Simulation summary

Within DFT (LDA), a neutral vacancy on the Se sublattice (V_Se) (site 3 of 3) in TaWSe3Te (space group #187) (periodic cell with 36 atoms) is found to have a density of states within about 0.4 eV of the Fermi level of 0.494 states/eV per atom. Within DFT (LDA), YPd2Bi (space group #123) is found to have a density of states within about 0.4 eV of the Fermi level of 0.537 states/eV per atom. A neutral Pd vacancy in Pt2PdZn4 (space group I4/mmm) (28-atom cell) was studied in DFT-HSE06, where its density of states within about 0.4 eV of the Fermi level equals 0.205 states/eV per atom. Ti-site Sc (Sc_Ti) in Ti2Mo2Ru (space group #139) (1 of 10 replaced) was studied in DFT-r2SCAN, where its density of states within about 0.4 eV of the Fermi level equals 0.576 states/eV per atom.